Simulation summary

Compound; Space group; Case; Theory; Remark; Result
rhombohedral ordered Cd₀.₅Hg₀.₅S₀.₅Se₀.₅; R3m, rhombohedral; -; r2SCAN meta-GGA; -; "a 4.273 angstrom; unit-cell parameter c 20.88 angstrom; volumetric mass density 6.398 g cm⁻³; average nearest-neighbor distance 2.582 angstrom; shortest interatomic distance 2.548 angstrom"
GeSi3; Pmma; Ga substituting for Si (site 3 of 3), 1 in 24; r2SCAN meta-GGA; -; "a 3.897 angstrom; lattice parameter b 3.868 angstrom; unit-cell parameter c 11.03 angstrom; average distance from the dopant site to its 4 nearest neighbors 2.400 angstrom; change in average atomic volume 0.487 %"
monoclinic ordered Li₂Hf₀.₅Zr₀.₅O₃; C2, monoclinic; -; HSE06@PBE; -; calculated band-gap energy 6.03 eV
trigonal ReRu; P3̄m1, trigonal; -; DFT (PBEsol); -; "average DOS within approximately ±0.2 eV of the Fermi level 0.790 states/eV per atom; mean Fermi velocity ⟨v_F⟩ 5.468 10⁵ m/s"
trigonal ordered CuIn₀.₅Ga₀.₅O₂; P3̄m1, trigonal; neutral O vacancy (VO) (next to 1 Cu and 3 Ga), supercell size: 32 atoms, reference: pure elements; DFT (PBEsol); -; E_f 4.33 eV
monoclinic S₂Se₂TaZr; Pm, monoclinic; -; DFT-LDA; doubtful: it includes the strain energy of another functional's geometry; E_f -1.24 eV atom⁻¹
monoclinic BiSb₃Se₃Te₃; Cm, monoclinic; -; PBE+D3(BJ); -; average interlayer distance d 9.726 angstrom
tetragonal ordered Ge₀.₂Si₀.₈C; I4̄m2, tetragonal; neutral Si-on-Ge antisite (SiGe), 50 atoms/cell; HSE06@PBE; -; "calculated maximum bandgap in the neighbourhood of the Fermi energy 2.303 eV; calculated ε(lowest unoccupied) − ε(highest occupied) 2.303 eV"
La4As3N; Pm-3m; -; DFT (PBE); -; V/N 27.3 Å³/atom
trigonal ordered Cd₀.₂₅Zn₀.₇₅O; P3m1, trigonal; neutral Zn-on-Cd antisite (ZnCd) (site 2 of 2), supercell size: 48 atoms, reference: pure elements; r2SCAN+D3(BJ); -; E_f -1.20 eV
hexagonal IIr₂La₂; P6₃/mmc, hexagonal; neutral La-on-Ir antisite (LaIr), 30 atoms/cell; DFT (PBE); -; "average displacement of first-nearest-neighbor atoms away from the defect site -0.167 angstrom; maximum atomic displacement in the host lattice 0.632 angstrom"
trigonal AsGa₂N; P3m1, trigonal; (112̄0) surface, 5.4 Å thick film; PET-MAD-S 1.6 (machine-learned potential); -; E_surf 0.40 J/m^2
trigonal Au₂CuSn₃; P3̄m1, trigonal; -; DFT (PBEsol); -; K_0 90 GPa
monoclinic Cu₂InO₄Sc; C2/m, monoclinic; (010) surface, 8.1 Å thick film; DFT (PBEsol); -; calculated minimum direct energy gap 0.832 eV
tetragonal Ag₂GdLi; P4/mmm, tetragonal; -; LAK; -; V/N 23.7 Å³/atom
orthorhombic Ag₂Li₃Mg₃; Amm2, orthorhombic; -; DFT (PBEsol); -; "a 4.803 angstrom; lattice parameter b 5.845 angstrom; unit-cell parameter c 10.27 angstrom"